Calculated properties

In on Hf's site next to Si on Hf's site in monoclinic HfO2 (P21/c) (charge -1) was studied in r2SCAN meta-GGA, where its atoms-in-molecules (AIM) charge of one hafnium atom 4.3 Å from the defect's center equals 2.65 e, its atoms-in-molecules (AIM) charge of one oxygen atom 4.3 Å from the defect's center equals -1.30 e, its atoms-in-molecules (AIM) charge of one hafnium atom 4.5 Å from the defect's center equals 2.64 e and its atoms-in-molecules (AIM) charge of one hafnium atom 4.9 Å from the defect's center equals 2.65 e.